DFT results

rev-vdW-DF2 predicts that AlH2(dmap) adsorbed on Al-terminated Ni2Al3(10-11) (dmap: 1-dimethylamino-2-propoxide) has a vibrational zero-point energy change accompanying adsorption of 0.07 eV, a net charge of the adsorbed species by Bader analysis of -0.69 e, a ΔΦ (after minus before adsorption) at one adsorbate per 1.21 nm² of -1.46 eV and a maximum harmonic vibrational wavenumber of the adsorbate of 3043 cm⁻¹.